Formula  Space group  Method  Remark  Open-sheet share of the Fermi surface area [%]  Closed hole pocket share of the Fermi surface area [%]  Closed electron pocket share of the Fermi surface area [%]
LuNi₄B  P6/mmm  r²SCAN  not checked against measurements  90  5  5